Calculated properties

Calculations on TiSi3O8 (C222) with PW91 yield an electron effective mass of 3.40 electron masses.

With DFT (PBEsol), we obtain for ZnSnO3 (R32) (at 5 GPa) an electron effective mass of 0.20 electron masses.

Calculations on BaSr2Cl6 (P-6) (-1.5% biaxial strain in the (0001) plane) with BLYP yield an electron effective mass of 0.59 electron masses.

With DFT (r2SCAN), we obtain for Na<sub>6</sub>SnWO<sub>8</sub> (P2, monoclinic) (remark: doubtful) an electron effective mass of 1.69 electron masses.

Calculations on MgCoO<sub>2</sub> (Pmn2<sub>1</sub>, orthorhombic) with r2SCAN+rVV10 (remark: not the ground state) yield an electron effective mass of 0.32 electron masses.

Calculations on Cu<sub>2</sub>InScO<sub>4</sub> (P-3m1, trigonal) with DFT (PBEsol) yield an electron effective mass of 0.49 electron masses.

With WC, we obtain for ordered Ge<sub>0.25</sub>Si<sub>0.75</sub>C (P3m1, trigonal) (+0.75% uniaxial strain along [0001]) an electron effective mass of 0.35 electron masses.

Calculations on Sn<sub>3</sub>Zn<sub>5</sub>Se<sub>7</sub>Te (Pm, monoclinic) with DFT (LDA) (remark: doubtful) yield an electron effective mass of 0.36 electron masses.

Calculations on Zn2HfSnO6 (R3) with DFT (PBEsol) yield an electron effective mass of 0.29 electron masses.

Calculations on Sn2HfZrO6 (P4/mmm) with AM05 (remark: doubtful) yield an electron effective mass of 0.25 electron masses.

Calculations on ordered ZnS<sub>0.75</sub>Se<sub>0.25</sub> (Pm, monoclinic) with DFT (r2SCAN) yield an electron effective mass of 0.18 electron masses.

Calculations on scandium orthotantalate (ScTaO<sub>4</sub>) (Cmmm, orthorhombic) with DFT (LDA) (remark: doubtful) yield an electron effective mass of 0.83 electron masses.

With PW91, we obtain for β-trigermanium tetranitride (P6<sub>3</sub>/m, hexagonal) (-1.2% biaxial strain in the (0001) plane) an electron effective mass of 0.25 electron masses.

With RPBE, we obtain for KBiHf2O6 (Amm2) (remark: doubtful) an electron effective mass of 1.18 electron masses.

Calculations on Tl<sub>6</sub>VNbO<sub>8</sub> (Amm2, orthorhombic) with DFT (PBE) yield an electron effective mass of 0.72 electron masses.

Calculations on MgSiAs<sub>2</sub>O<sub>8</sub> (Amm2, orthorhombic) (-1% uniaxial strain along [010]) with DFT (r2SCAN) yield an electron effective mass of 0.42 electron masses.

Calculations on K<sub>4</sub>CdAs<sub>2</sub> (R-3m, rhombohedral) with DFT (PBE) yield an electron effective mass of 0.24 electron masses.

With PBE+D3(BJ), we obtain for ordered Mg<sub>0.5</sub>Zn<sub>0.5</sub>SiO<sub>3</sub> (R3, rhombohedral) an electron effective mass of 0.37 electron masses.

Calculations on CuZnSn<sub>4</sub>O<sub>10</sub> (Amm2, orthorhombic) with revTPSS yield an electron effective mass of 0.23 electron masses.

With DFT (PBE), we obtain for ordered InGa<sub>0.5</sub>Al<sub>1.5</sub>PN<sub>2</sub> (P1, triclinic) (+1.2% biaxial strain in the (001) plane) an electron effective mass of 0.15 electron masses.

With LDA+U, we obtain for Sr<sub>2</sub>ZrSnO<sub>6</sub> (I4/m, tetragonal) an electron effective mass of 0.49 electron masses.

Calculations on InSb<sub>3</sub>S<sub>6</sub> (R3m, rhombohedral) with PBE+D3 yield an electron effective mass of 0.23 electron masses.

Calculations on ScInSi<sub>2</sub>O<sub>7</sub> (C2, monoclinic) (+1% biaxial strain in the (010) plane) with DFT (PBEsol) yield an electron effective mass of 0.51 electron masses.

Calculations on PF<sub>4</sub>Cl (P4/nmm, tetragonal) with DFT (PBE) yield an electron effective mass of 0.68 electron masses.